Simulation summary

reaction H2* → 2 H* on Ru(10-15) precovered with 1.8 chd per nm², 1.69 nm² cell, chd: 1,3-cyclohexadiene by harmonic transition-state theory on optB88-vdW//rev-vdW-DF2 (remark: the same calculation in rev-vdW-DF2 missed its lab check on clean surfaces' barriers) → log10 of the reverse rate constant in s⁻¹ at 300 °C, per site at unit coverages 7.5, log10(reaction probability per collision from the gas) at 300 °C, site blocking by the layer ignored 0.0
elementary step I2* → 2 I* on RhAl(110) with mixed Al/Rh termination by harmonic transition-state theory on optB88-vdW//rev-vdW-DF2 (remark: the same calculation in rev-vdW-DF2 missed its lab check on barriers; no saddle, as the path falls straight to the products; a reactant or product has no intact minimum) → log10 of the reverse rate constant in s⁻¹ at 300 °C, per site at unit coverages -8.5